Computed values

crystal & symmetry & theory & computed band-gap energy [eV] \\
\hline
Ag$_2$CuRbS$_2$ & #139 & HSE06 & 1.34 \\